DFT results

compound; space group; theory; calculated band-gap energy [eV]
tetragonal ordered Mg0.5Zn0.5Te; I-42d; HSE06 hybrid DFT; 2.72
orthorhombic Hf1 Sn1 Ta1 W1; Cmcm; DFT (PBEsol); 0.00